Crystal, Case, Functional, Remark, pre-reaction adsorption energy (negative = energetically favorable) [eV], Final-state energy referenced to the separated reactants [eV]
otherwise H-covered Si(110), "reaction SiH2Br2(g) → SiH2Br* + Br* (dissociative adsorption) at two bonded surface atoms (bare Si and bare Si), 1.25 nm² cell", RPBE//r2SCAN+rVV10, not checked against measurements, 0.19, -1.47